Computed values

PBE+D3(BJ) run on trigonal InGa3Se3S [P3m1], neutral Ga vacancy defect (VGa) (next to 1 Ga and 3 S), biaxial ε∥ = +2%, (0001) plane in the ordered lattice's basis, cell size 32 atoms (remark: doubtful) finished: total spin moment per cell = 0.216 Bohr magnetons, highest spin moment of any atom = 0.018 Bohr magnetons
DFT (PBEsol) run on H4NF phase I, C incorporated on the N sublattice (CN), on 1 of 6 sublattice sites finished: total spin moment per cell = 1 Bohr magnetons, highest spin moment of any atom = 0.153 Bohr magnetons
DFT (PBE) run on monoclinic SnGe2Si3N8 [Pm], Sb incorporated on the Ge sublattice (SbGe) (site 1 of 2), on 1 of 4 sublattice sites (remark: doubtful) finished: total spin moment per cell = 0.333 Bohr magnetons, highest spin moment of any atom = 0.124 Bohr magnetons
DFT (PBE) run on ScGa3O6 [Cm], neutral Ga vacancy (site 1 of 3), 30-atom cell finished: total spin moment per cell = 3 Bohr magnetons, highest spin moment of any atom = 0.637 Bohr magnetons
mBJ run on tetragonal CSiO4 [I4_1md], Ga incorporated on the C sublattice (GaC), x_Ga = 25% finished: total spin moment per cell = 1 Bohr magnetons, highest spin moment of any atom = 0.392 Bohr magnetons
DFT (PBEsol) run on 3C-SiC [F-43m], neutral C interstitial, 54-atom cell (remark: doubtful: the moment doesn't fit the electron count, so bands are partly filled on this k-mesh) finished: total spin moment per cell = 0.963 Bohr magnetons, highest spin moment of any atom = 0.105 Bohr magnetons
DFT (PBEsol) run on trigonal Si6Ge5Sn [P3m1], neutral Ge vacancy defect (VGe) (site 1 of 5), supercell of 36 atoms (remark: doubtful: the moment doesn't fit the electron count, so bands are partly filled on this k-mesh) finished: total spin moment per cell = 0.665 Bohr magnetons, highest spin moment of any atom = 0.130 Bohr magnetons
DFT (PBEsol) run on trigonal In3Al3P5As [P3m1], neutral Al vacancy defect (VAl) (site 2 of 3), supercell of 36 atoms (remark: doubtful: the moment doesn't fit the electron count, so bands are partly filled on this k-mesh) finished: total spin moment per cell = 1.382 Bohr magnetons, highest spin moment of any atom = 0.179 Bohr magnetons
LDA+U run on tetragonal CaCuF4 [I4/mcm], O incorporated on the F sublattice (OF), on 1 of 16 sublattice sites finished: total spin moment per cell = 3 Bohr magnetons, highest spin moment of any atom = 0.841 Bohr magnetons
DFT (LDA) run on tetragonal ordered AlP0.5Sb0.5 [P-4m2], neutral Al-on-Sb antisite (AlSb), supercell of 32 atoms (remark: doubtful: the moment doesn't fit the electron count, so bands are partly filled on this k-mesh) finished: total spin moment per cell = 1.297 Bohr magnetons, highest spin moment of any atom = 0.356 Bohr magnetons
DFT (LDA) run on orthorhombic MgZnSiO4 [Imma], Sb incorporated on the Si sublattice (SbSi), on 1 of 4 sublattice sites (remark: doubtful) finished: total spin moment per cell = 0.369 Bohr magnetons, highest spin moment of any atom = 0.088 Bohr magnetons
DFT (LDA) run on trigonal In3GaSe3S [P3m1], Si incorporated on the Ga sublattice (SiGa), on 1 of 4 sublattice sites (remark: doubtful) finished: total spin moment per cell = 0.000 Bohr magnetons, highest spin moment of any atom = 0.000 Bohr magnetons
RPBE run on tetragonal PbSi2N4 [I-42d], Sb incorporated on the Pb sublattice (SbPb), on 1 of 4 sublattice sites (remark: doubtful) finished: total spin moment per cell = 0.421 Bohr magnetons, highest spin moment of any atom = 0.070 Bohr magnetons
DFT (r2SCAN) run on Sc2O3 [C2/m], F substituting for O (4-fold site), 1 in 18 (remark: doubtful) finished: total spin moment per cell = 0.281 Bohr magnetons, highest spin moment of any atom = 0.030 Bohr magnetons
DFT (PBE) run on trigonal Ga4Al2As5Sb [P3m1], neutral As-on-Ga antisite (AsGa) (site 4 of 4), supercell of 36 atoms (remark: doubtful) finished: total spin moment per cell = 0.110 Bohr magnetons, highest spin moment of any atom = 0.012 Bohr magnetons
DFT (PBEsol) run on α-PbO2-type titanium dioxide, Ga incorporated on the Ti sublattice (GaTi), x_Ga = 25% finished: total spin moment per cell = 1 Bohr magnetons, highest spin moment of any atom = 0.303 Bohr magnetons
DFT (PBE) run on Al3PAsSb [Cm], neutral Sb vacancy, 36-atom cell finished: total spin moment per cell = 0.999 Bohr magnetons, highest spin moment of any atom = 0.545 Bohr magnetons
PBE+D3 run on InGa2As3 [P3m1], neutral Ga-on-As antisite (site 3 of 6), 36-atom cell (remark: doubtful: the moment doesn't fit the electron count, so bands are partly filled on this k-mesh) finished: total spin moment per cell = 1.52 Bohr magnetons, highest spin moment of any atom = 0.285 Bohr magnetons
DFT (PBE) run on monoclinic InGa2Al2N5 [Cm], neutral Ga vacancy defect (VGa) (site 2 of 2), supercell of 30 atoms finished: total spin moment per cell = 3 Bohr magnetons, highest spin moment of any atom = 0.755 Bohr magnetons
DFT (PBE) run on trigonal GeSi2 [P3m1], In incorporated on the Ge sublattice (InGe) (site 2 of 2), on 1 of 8 sublattice sites (remark: doubtful) finished: total spin moment per cell = 0.209 Bohr magnetons, highest spin moment of any atom = 0.016 Bohr magnetons
DFT (PBE) run on beta-silicon nitride [P6_3/m], neutral N vacancy defect (VN) (site 1 of 2), supercell of 28 atoms (remark: doubtful) finished: total spin moment per cell = 0.438 Bohr magnetons, highest spin moment of any atom = 0.062 Bohr magnetons
DFT (PBEsol) run on monoclinic SrTaNO2 [C2/m], neutral O vacancy defect (VO) (site 4 of 4), supercell of 40 atoms (remark: doubtful: the moment doesn't fit the electron count, so bands are partly filled on this k-mesh) finished: total spin moment per cell = 0.814 Bohr magnetons, highest spin moment of any atom = 0.049 Bohr magnetons
DFT (PBE) run on rhombohedral ordered GaP0.75As0.25 [R-3m], neutral Ga vacancy defect (VGa) (next to 1 Ga and 3 P), supercell of 32 atoms (remark: doubtful: the moment doesn't fit the electron count, so bands are partly filled on this k-mesh) finished: total spin moment per cell = 0.692 Bohr magnetons, highest spin moment of any atom = 0.076 Bohr magnetons
PBE0 run on tetragonal ordered CdSe0.8Te0.2 [I-4m2], Bi incorporated on the Se sublattice (BiSe) (site 2 of 2), x_Bi = 25% (remark: doubtful) finished: total spin moment per cell = 0.249 Bohr magnetons, highest spin moment of any atom = 0.118 Bohr magnetons
DFT (PBE) run on Y2AlN3 [R3], neutral N vacancy (next to 1 Al and 3 Y), 24-atom cell finished: total spin moment per cell = 0.999 Bohr magnetons, highest spin moment of any atom = 0.170 Bohr magnetons
DFT (PBE) run on tetragonal strontium titanate (SrTiO3) [P4/mmm], N incorporated on the O sublattice (NO) (site 2 of 2), biaxial ε∥ = +1% on (001), 16.7% N finished: total spin moment per cell = 0.984 Bohr magnetons, highest spin moment of any atom = 0.465 Bohr magnetons
DFT (LDA) run on corundum-type indium sulfide, Hg incorporated on the In sublattice (HgIn), on 1 of 12 sublattice sites (remark: doubtful: the moment doesn't fit the electron count, so bands are partly filled on this k-mesh) finished: total spin moment per cell = 0.747 Bohr magnetons, highest spin moment of any atom = 0.065 Bohr magnetons
DFT (PBE) run on rhombohedral InAlO3 [R32], Zn incorporated on the In sublattice (ZnIn), on 1 of 8 sublattice sites finished: total spin moment per cell = 0.911 Bohr magnetons, highest spin moment of any atom = 0.079 Bohr magnetons
DFT (r2SCAN) run on hexagonal RbMgBO3 [P6_3/mmc], Si incorporated on the B sublattice (SiB), on 1 of 6 sublattice sites finished: total spin moment per cell = 1 Bohr magnetons, highest spin moment of any atom = 0.236 Bohr magnetons
LAK run on rhombohedral manganese sulfide (MnS) [R-3m], Ag incorporated on the Mn sublattice (AgMn), on 1 of 14 sublattice sites finished: total spin moment per cell = 4 Bohr magnetons, highest spin moment of any atom = 4.394 Bohr magnetons
PBE+D3(BJ) run on trigonal Mg2SnZn3S3Se3 [P31m], As incorporated on the Se sublattice (AsSe), on 1 of 9 sublattice sites (remark: doubtful) finished: total spin moment per cell = 0.500 Bohr magnetons, highest spin moment of any atom = 0.131 Bohr magnetons
DFT (PBEsol) run on ScInN2 [C2/m], neutral Sc vacancy (site 2 of 2), 24-atom cell (remark: doubtful) finished: total spin moment per cell = 0.257 Bohr magnetons, highest spin moment of any atom = 0.031 Bohr magnetons